Formula & System & Theory & Remark & Stable charge with the Fermi level at the VBM of ZnO [e] & Stable charge with the Fermi level at the CBM of ZnO [e] \\
\hline
N-decorated V_O near the interface of amorphous Al2O3 on ZnO(11-20) & 0.5 Å from interface 1 on the ZnO side & HISS & one site in one model; shallow levels aren't counted; the defect moves or rebonds away from this site; includes a wider rearrangement of the stack; a more oxidized form may be more stable; a charge that is stable in HSE06 wasn't tried in r2SCAN; its depth differs with its charge & 5 & -1 \\